## huanzalaite (magnesium tungstate), -3% biaxial strain parallel to (010)
r2SCAN results
distance from oxygen to the furthest atom in its first coordination sphere: 2.134 angstrom
out-of-plane strain normal to (010): 2.763 %

## VO2 in Pmc21
PBE results
remark: not the ground state; doubtful: the cell's symmetry or starting geometry may have kept it from a lower structure
distance from oxygen to the furthest atom in its first coordination sphere: 2.001 angstrom

## ordered In0.5Ga1.5O3 in Cm, ε_[001] = +2.4%, uniaxial
PBE results
distance from oxygen to the furthest atom in its first coordination sphere: 2.234 angstrom
strain averaged over the two transverse directions: -0.792 %

## Ta3NbO10 in Pm, -1.2% biaxial strain in the (001) plane
PBEsol results
distance from oxygen to the furthest atom in its first coordination sphere: 2.213 angstrom
out-of-plane strain normal to (001): 1.466 %